{"formula": "fluorinated (-111) surface of monoclinic HfO2 with 18.3 F atoms per nm²", "case": "surface F atom (bonded to Hf, and to Al of the adsorbate; 0.1 Å above the adsorbate-free surface's top heavy atom) beside intact adsorbed AlEt3, coverage = 0.76/nm2", "xc": "PBEsol ΔSCF on r²SCAN+rVV10 geometries", "remark": "its lab check passed, but had no case like this; the surface is metastable, as it has a lower form; partly dissociated, with a bond stretched by over 18%; a bond of the surface opens", "F 1s BE (vs. E_vac of the adsorbate-free surface, one-point calibration to experiment) [eV]": 692.92}